DFT results

Compound	Theory	Defect formation energy E_form, taking the atom in crystalline silicon as the reference [eV]	net energy change on hopping [eV]
silicon migration pathway O–Si(IV)–O at the interface between (001) silicon and SiO2 (model A, around site 1, 118° and 132° Si–O–Si angles)	r²SCAN (CP2K, on a learned potential's structure)	4.67	-0.858